r2SCAN+rVV10 run on epsilon-Cu3Sn in Pmmn finished: elongation of the crystal's equilibrium form = 1.09, flatness of the equilibrium crystal shape = 1.03, area fraction of the dominant facet family in the Wulff shape = 25 %, average surface energy γ_avg of the Wulff particle = 1.275 J m-2, nanoparticle formation energy (size 5 nm) = 0.151 eV per atom, equilibrium morphology sphericity = 0.94
r²SCAN run on U2Al3Si in R-3m finished: modulus of rigidity = 47 GPa, Young's modulus (Y) = 118 GPa
r²SCAN run on HgZnGe2As4 in #82, elements: metals finished: minimum site-exchange energy of two unlike atoms = -0.01 eV
r2SCAN+rVV10 run on Cu3SnS4 in I-42m finished: heat of formation = -0.44 eV per atom
r²SCAN run on ZrSnO4 in #13 finished: heat of formation = -2.77 eV per atom
r²SCAN run on CeZnGe in #194 finished: heat of formation = -0.74 eV per atom
r2SCAN+U run on NaV2O4 in #59 finished: ρ_calc = 3.76 g/cm^3, ΔE vs. competing phases = 35 meV/atom
r²SCAN run on Zr4BN3 in #12, no spin finished: volume per atom = 12.7 A^3/atom
r2SCAN+rVV10 run on V3Si2O8 in #14 finished: modulus of rigidity = 70 GPa, Young's modulus (Y) = 180 GPa
r²SCAN run on D023 ZrAl3 in #139, (114) surface, slab: large finished: energy of adsorption of CH3 (r²SCAN meta-GGA) = 0.20 eV
r²SCAN run on Tl4V2O7 in #164 finished: heat of formation = -1.88 eV per atom
r²SCAN run on PbMg15Ta8N24 in #1, (010) surface finished: surface energy γ = 0.97 J m-2